Relaxed structures from a DFT study of a Si vacancy near the interface of SiO2 on Si(111)

They can include metastable forms and reference structures, such as a clean host or a free molecule. Learned potentials proposed many of the starting structures, and made any amorphous part.

A periodic cell (H12O170Si363, charge -1, net moment 1 μB), relaxed in HSE06:
545
Lattice="11.5491 13.3358 0 -11.5491 13.3358 0 -0.2515 0.7446 30.4363" pbc="T T T"
Si -2.006 3.623 0.564
Si 5.582 10.353 0.649
Si -2.007 16.951 0.587
Si -0.108 0.29 0.703
Si 3.763 6.935 0.746
Si -5.947 10.336 0.704
Si -1.961 10.264 0.679
Si 1.841 10.285 0.734
Si -3.955 13.54 0.66
Si 7.6 13.547 0.662
Si -0.105 13.624 0.683
Si 0.022 20.251 0.735
Si 3.746 20.269 0.744
Si -1.976 23.607 0.652
Si 1.849 23.622 0.734
Si 1.961 3.46 0.753
Si 0.019 6.9 0.752
Si -7.771 13.734 0.797
Si 3.769 13.743 0.806
Si 1.946 16.804 0.776
Si -5.872 16.94 0.841
Si 5.67 16.941 0.848
Si -3.937 6.853 0.859
Si -3.939 20.201 0.853
Si 7.575 9.186 1.331
Si -0.086 2.514 1.449
Si -3.959 9.171 1.358
Si -9.699 12.529 1.45
Si -3.904 15.798 1.417
Si 7.647 15.806 1.409
Si 1.899 5.727 1.492
Si -1.944 5.803 1.5
Si -0.061 9.141 1.503
Si -7.8 9.155 1.527
Si 3.75 9.163 1.51
Si -5.882 12.524 1.524
Si -2.008 12.482 1.467
Si 1.844 12.528 1.452
Si 5.663 12.53 1.505
Si 9.539 12.48 1.472
Si -0.09 15.84 1.463
Si -1.942 19.148 1.483
Si 1.887 19.07 1.501
Si -0.068 22.488 1.485
Si -5.884 19.158 1.599
Si 5.655 19.161 1.598
Si -7.726 15.844 1.768
Si 3.814 15.85 1.78
Si 7.61 9.171 3.738
Si -0.076 2.5 3.825
Si -3.935 9.162 3.763
Si -9.701 12.505 3.821
Si -2.003 12.487 3.828
Si 1.841 12.507 3.825
Si 9.546 12.486 3.828
Si -3.904 15.809 3.802
Si -0.08 15.83 3.836
Si 7.645 15.812 3.796
Si -1.964 19.145 3.839
Si -0.076 22.488 3.836
Si -1.967 5.805 3.854
Si 1.875 5.781 3.856
Si -0.075 9.148 3.85
Si -7.776 9.155 3.871
Si 3.772 9.162 3.857
Si -5.86 12.501 3.874
Si 5.684 12.501 3.859
Si 1.868 19.119 3.862
Si -5.861 19.162 3.926
Si 5.68 19.163 3.928
Si -7.755 15.828 4.056
Si 3.787 15.832 4.066
Si -3.911 4.701 4.613
Si -2.014 8.047 4.604
Si 1.852 8.024 4.612
Si -5.84 8.064 4.648
Si 5.71 8.071 4.623
Si -7.788 11.386 4.643
Si -3.926 11.368 4.612
Si -0.076 11.381 4.619
Si 3.757 11.389 4.637
Si 7.619 11.371 4.6
Si -1.994 14.705 4.625
Si 9.558 14.709 4.614
Si -3.903 18.037 4.608
Si -2.018 21.388 4.585
Si 1.848 21.362 4.613
Si -0.073 24.717 4.61
Si -0.056 4.701 4.654
Si 3.782 4.726 4.737
Si -9.721 14.705 4.668
Si -5.803 14.705 4.688
Si 1.823 14.705 4.681
Si 5.742 14.706 4.679
Si -0.062 18.036 4.655
Si 3.774 18.065 4.746
Si -3.913 4.709 6.972
Si -0.059 4.707 7
Si -2.005 8.048 6.976
Si 1.853 8.038 6.965
Si -5.843 8.054 7.007
Si 5.708 8.068 6.975
Si -7.778 11.382 7.001
Si -3.918 11.367 6.977
Si -0.079 11.382 6.978
Si 3.765 11.387 6.996
Si 7.628 11.37 6.962
Si -9.711 14.702 7.022
Si -5.815 14.703 7.029
Si -1.994 14.707 6.986
Si 1.83 14.704 7.036
Si 5.725 14.703 7.022
Si 9.555 14.709 6.975
Si -3.901 18.047 6.967
Si -0.063 18.044 7.003
Si -2.004 21.386 6.958
Si 1.857 21.372 6.965
Si -0.074 24.716 6.967
Si 3.788 4.72 7.061
Si 3.775 18.055 7.072
Si -0.087 0.253 7.79
Si -1.992 3.598 7.756
Si 1.857 3.594 7.795
Si -3.92 6.932 7.777
Si -0.069 6.938 7.758
Si 3.783 6.955 7.771
Si -5.845 10.276 7.784
Si -1.994 10.269 7.782
Si 1.838 10.259 7.757
Si 5.701 10.283 7.769
Si -7.764 13.605 7.792
Si -3.901 13.581 7.791
Si -0.092 13.589 7.811
Si 3.778 13.607 7.797
Si 7.644 13.584 7.772
Si -5.812 16.936 7.775
Si -1.988 16.931 7.768
Si 1.845 16.932 7.815
Si 5.722 16.933 7.78
Si -3.926 20.278 7.751
Si -0.067 20.28 7.75
Si 3.772 20.283 7.805
Si -1.994 23.605 7.759
Si 1.84 23.592 7.754
Si -0.088 0.252 10.146
Si -1.99 3.601 10.103
Si 1.867 3.597 10.139
Si -3.921 6.933 10.139
Si -0.056 6.935 10.116
Si 3.783 6.947 10.113
Si -5.844 10.269 10.141
Si 1.83 10.258 10.113
Si 5.702 10.285 10.123
Si -3.906 13.585 10.144
Si 7.634 13.586 10.121
Si -5.795 16.937 10.119
Si -1.98 16.942 10.118
Si 5.724 16.932 10.123
Si -3.93 20.29 10.109
Si -0.048 20.284 10.106
Si -1.99 23.612 10.123
Si 1.835 23.585 10.107
Si -1.991 10.276 10.152
Si -7.759 13.605 10.156
Si -0.095 13.591 10.17
Si 3.774 13.612 10.161
Si 1.847 16.934 10.164
Si 3.764 20.262 10.157
Si -1.984 19.194 10.831
Si -0.074 2.489 10.887
Si -1.977 5.826 10.885
Si 1.875 5.822 10.909
Si -0.08 9.14 10.944
Si -7.784 9.158 10.894
Si -3.911 9.163 10.923
Si 3.769 9.169 10.877
Si -9.698 12.466 10.883
Si -5.832 12.485 10.944
Si 1.841 12.472 10.91
Si 5.708 12.497 10.932
Si -3.877 15.808 10.916
Si -0.081 15.821 10.938
Si 7.65 15.808 10.889
Si -7.727 15.855 10.893
Si 3.794 15.852 10.923
Si 5.698 19.148 10.914
Si -5.851 19.159 10.89
Si -3.915 22.515 10.902
Si -0.085 22.487 10.94
Si -2.012 12.488 10.999
Si 9.533 12.487 10.954
Si 1.839 19.146 10.973
Si -0.059 2.491 13.227
Si -1.962 5.819 13.231
Si 3.762 9.174 13.215
Si -9.7 12.451 13.226
Si 7.663 15.806 13.234
Si -7.696 15.881 13.237
Si -5.867 19.162 13.241
Si -1.98 19.204 13.156
Si 3.757 22.485 13.234
Si 1.89 5.817 13.27
Si -0.093 9.126 13.316
Si -3.91 9.159 13.282
Si -5.83 12.485 13.309
Si 1.833 12.475 13.261
Si 5.703 12.507 13.293
Si 9.509 12.502 13.323
Si -3.844 15.824 13.271
Si -0.067 15.812 13.292
Si 3.802 15.896 13.271
Si 5.667 19.124 13.264
Si -3.909 22.527 13.261
Si -0.099 22.48 13.316
Si -2.037 12.505 13.382
Si 1.843 19.128 13.355
Si -9.632 14.715 13.831
Si -3.892 4.704 13.934
Si -5.854 8.033 13.943
Si 5.698 8.068 13.93
Si -3.889 18.091 13.886
Si -0.035 4.705 14.027
Si 1.879 8.034 14.047
Si -7.771 11.358 14.036
Si 3.771 11.376 14.027
Si -5.787 14.743 14.021
Si 1.902 14.718 13.969
Si 5.714 14.753 14.022
Si -0.11 24.724 14.046
Si -2.029 8 14.117
Si -0.105 11.361 14.067
Si 9.586 14.739 14.097
Si -0.151 18.032 14.068
Si -2.042 21.374 14.119
Si 1.85 21.368 14.063
Si -3.947 11.346 14.191
Si 7.59 11.378 14.168
Si -1.945 14.738 14.215
Si -7.751 18.073 14.169
Si 3.775 18.072 14.242
Si -9.549 14.693 16.111
Si 5.705 8.063 16.243
Si 7.698 17.972 16.246
Si -3.488 18.144 16.159
Si -5.892 8.012 16.255
Si 1.969 14.731 16.263
Si -0.932 18.21 16.293
Si 0.059 4.699 16.377
Si 1.918 7.989 16.4
Si -0.139 11.247 16.412
Si -7.796 11.34 16.385
Si 3.751 11.362 16.37
Si -5.716 14.757 16.36
Si 5.729 14.784 16.36
Si 1.844 21.316 16.413
Si -0.145 24.737 16.396
Si -2.078 7.897 16.503
Si 9.641 14.757 16.482
Si -2.106 21.432 16.525
Si -3.985 11.299 16.605
Si 7.532 11.389 16.583
Si -1.808 14.645 16.631
Si 3.613 17.946 16.634
Si -7.587 18.055 16.602
Si -7.672 13.605 17.021
Si -11.431 13.653 17.028
Si 1.945 3.456 17.146
Si -4.119 6.767 17.136
Si 1.818 10.219 17.085
Si 0.177 13.455 17.095
Si 3.843 13.597 17.063
Si 7.627 13.688 17.137
Si -5.435 17.008 17.1
Si 5.732 17.028 17.108
Si -4.061 20.191 17.125
Si 1.757 23.585 17.082
Si -1.89 3.687 17.217
Si -0.022 6.913 17.161
Si -3.867 13.601 17.204
Si -0.171 20.289 17.159
Si 3.904 7.03 17.29
Si -5.984 10.121 17.264
Si -2.057 10.1 17.284
Si 5.568 10.171 17.26
Si 3.832 20.286 17.278
Si -2.061 23.629 17.287
Si -0.897 16.524 17.858
H 3.871 13.555 18.544
H -7.749 13.659 18.499
O -10.99 13.817 18.617
O 0.533 16.115 18.586
O 1.612 2.991 18.718
O -4.646 6.476 18.698
O 1.685 10.267 18.717
O 0.507 13.51 18.742
O -5.254 17.231 18.728
O 6.099 17.236 18.723
O -4.581 19.822 18.675
O 1.604 23.657 18.711
O -4.148 13.776 18.822
O 7.471 13.878 18.765
O -1.797 3.913 18.86
O 4.163 7.442 18.894
O -6.298 9.805 18.876
O -2.038 9.853 18.929
O 5.261 9.851 18.875
O 4.118 20.737 18.881
O -1.997 23.433 18.937
O -1.792 17.129 19.088
Si 0.175 6.809 19.493
Si 0.944 14.858 19.529
Si -10.325 14.976 19.527
Si 0.174 20.141 19.476
Si -4.913 18.538 19.631
Si 6.541 18.507 19.62
Si -7.033 8.683 19.82
Si 4.564 8.724 19.838
H 1.281 19.198 19.756
H 1.203 5.814 19.874
O -1.29 6.27 20.037
O 2.483 14.804 20.034
O 0.636 8.259 20.113
Si 1.64 9.542 20.146
O -3.52 11.607 20.12
O -1.204 19.538 20.146
O 0.593 21.61 20.078
Si 1.596 22.89 20.122
Si -2.036 4.823 20.189
O 7.94 11.727 20.176
Si -3.55 13.208 20.19
Si 8.015 13.336 20.162
O -9.009 14.399 20.268
Si -1.988 18.128 20.346
O -3.631 4.899 20.423
Si -2.662 10.264 20.356
O -2.075 13.795 20.424
O 9.533 13.816 20.375
Si -2.65 23.779 20.37
O 3.171 9.183 20.527
O -3.578 18.311 20.503
O 3.122 22.515 20.472
O -6.191 18.703 20.634
O 0.144 1.924 20.691
O 5.304 18.697 20.668
O 0.13 15.005 20.91
O -3.636 9.171 21.022
O -3.53 22.578 20.992
O -6.079 8.458 21.139
O 5.569 8.472 21.11
O 1.114 10.637 21.209
O 1.106 23.958 21.221
O 7.146 13.943 21.343
O -1.489 10.476 21.42
O -4.412 13.674 21.435
Si 10.668 14.245 21.425
O -1.506 24.089 21.446
O -1.445 4.158 21.521
O 4.676 14.762 21.455
Si 3.079 14.949 21.533
Si -1.01 14.106 21.587
O -6.798 14.684 21.564
Si -8.393 14.767 21.702
O -1.468 17.47 21.706
O -0.116 26.248 21.911
Si -4.89 9.118 22.04
Si 6.766 9.125 22.009
Si -0.17 11.131 22.038
Si -0.111 24.636 22.012
O -0.374 12.725 22.09
O -8.836 16.265 22.136
O 2.691 16.423 22.085
Si -6.337 18.818 22.245
Si 5.923 14.22 22.317
Si 5.167 18.822 22.272
Si -5.551 14.153 22.422
O 1.421 6.793 22.601
O -5.272 10.587 22.617
O 6.378 10.579 22.59
O 2.503 13.865 22.62
O 1.371 20.13 22.579
O -4.935 6.06 22.681
O 10.075 15.121 22.659
O -4.897 19.386 22.675
O 3.966 6.41 22.75
O -1.598 15.044 22.775
O 3.914 19.742 22.767
Si -1.105 3.361 22.864
O -8.917 13.75 22.854
H 0.571 20.517 22.933
H 0.627 7.176 22.972
Si -1.138 16.595 23
O -6.412 17.4 23.019
O 5.505 12.899 23.117
O 5.091 17.423 23.077
O 0.436 3.503 23.227
O -6.013 12.939 23.349
O 0.415 16.647 23.316
O -4.477 8.371 23.441
O -4.962 15.292 23.387
O 6.439 15.262 23.422
O -4.363 21.69 23.393
Si 1.992 3.38 23.518
O -0.004 10.637 23.549
Si 1.988 16.722 23.517
O 0.015 24.197 23.549
Si 2.585 6.314 23.618
Si 2.525 19.664 23.614
Si 6.035 11.558 23.813
Si -5.532 11.519 23.905
Si -4.546 6.862 24.007
Si -4.49 20.196 23.99
O -1.85 4.002 24.131
O 2.501 4.779 24.079
Si -5.565 16.582 24.119
O 2.384 18.142 24.112
Si 2.256 14.016 24.229
Si 5.938 16.587 24.16
O -1.819 17.253 24.292
Si -9.294 14.022 24.41
O -3.156 6.288 24.633
O 0.755 13.583 24.593
O 2.43 15.581 24.57
O -3.108 19.609 24.63
O 4.831 10.994 24.725
O -10.809 13.577 24.681
O -9.236 15.612 24.653
O -6.747 11.008 24.832
O 7.288 11.837 24.82
O 7.221 17.327 24.774
O -4.334 17.364 24.779
O 2.304 10.77 24.909
O -4.231 11.709 24.87
H -1.676 13.076 24.9
H 9.841 13.115 24.901
O 2.378 7.108 25.03
Si 0.72 10.496 24.965
O -5.719 19.974 25.043
O 2.349 20.493 25.004
Si 0.7 23.921 24.969
O 2.281 24.208 24.984
Si -2.927 4.724 25.058
O 3.31 13.166 25.106
Si -2.923 18.055 25.113
O 5.786 19.935 25.064
O -6.548 16.194 25.341
O 0.558 22.359 25.298
O 0.56 8.956 25.365
O -8.252 13.234 25.359
O 4.986 16.246 25.414
Si 3.544 11.612 25.475
Si -8.013 11.652 25.603
Si -0.396 13.049 25.601
Si -0.452 26.397 25.644
O 0.05 11.533 26.005
Si 1.469 7.871 26.127
Si 1.45 21.274 26.092
O -0.022 24.878 26.051
Si 7.508 12 26.42
Si -4.015 11.944 26.461
O -2.489 4.621 26.613
Si -5.802 19.611 26.623
O -2.547 17.975 26.683
Si 5.733 19.624 26.654
O 7.502 13.554 26.849
O -2.609 11.271 26.908
O 8.898 11.295 26.868
O -4.037 13.509 26.855
O -0.503 13.954 26.923
Si -6.461 16.59 26.905
O 0.344 7.069 27
O 10.973 13.968 26.962
Si 5.101 16.632 26.972
O -5.759 18.047 27.002
O 0.323 20.475 26.964
O 3.755 11.484 27.082
O 5.841 18.071 27.071
O -4.53 7.09 27.166
O 2.453 8.544 27.22
O 6.337 11.267 27.224
O -7.788 11.456 27.196
O -4.498 20.356 27.167
O 2.452 21.916 27.192
O 4.385 6.814 27.264
O -5.186 11.224 27.276
O 4.353 20.137 27.28
O -7.903 16.651 27.603
O -5.615 15.467 27.682
O 5.925 15.488 27.742
O 3.66 16.722 27.666
O -0.615 3.156 27.799
O -0.917 9.347 27.803
O -3.044 15.694 27.849
O 8.498 15.731 27.843
O -0.626 16.48 27.776
O -0.946 22.717 27.784
Si -2.131 3.703 27.899
O -9.976 15.124 27.937
O 1.592 15.165 27.917
Si -2.142 17.016 27.921
Si 3.769 8.08 28.029
O -6.688 9.228 28.048
O 4.854 9.263 28
Si -6.54 10.829 28.018
Si 4.98 10.867 27.956
Si -4.255 14.663 27.964
Si 7.298 14.69 27.977
Si -0.002 15.005 28.025
Si 3.739 21.413 28.033
Si -0.024 1.669 28.051
O -2.094 7.039 28.09
Si -0.649 7.759 28.089
Si -2.224 10.261 28.108
O -2.084 20.393 28.124
Si -0.652 21.137 28.082
Si -2.267 23.618 28.069
O -3.498 22.577 28.244
Si -3.581 7.631 28.315
O -3.466 9.239 28.309
Si -3.582 20.967 28.306
Si -8.849 15.977 28.711
Si 2.694 16.011 28.731
O -2.319 4.429 29.34
O -2.317 17.731 29.364
O -2.099 24.45 29.441
O -0.449 1.095 29.497
O 3.427 7.675 29.54
O -2.047 11.103 29.471
O -6.474 11.352 29.534
O 5.027 11.382 29.48
O -4.288 14.063 29.46
O 7.296 14.067 29.463
O -0.425 14.428 29.474
O 0.011 20.98 29.539
O 3.365 21.011 29.538
O 2.005 3.822 29.597
O -0.013 7.599 29.556
O -8.031 14.917 29.635
O 3.499 14.936 29.647
O 1.973 17.172 29.617
O -4.266 7.205 29.696
H 1.595 10.997 29.679
O -4.281 20.569 29.688
H 1.62 24.331 29.679
H -6.278 17.699 29.796
H 5.255 17.704 29.806
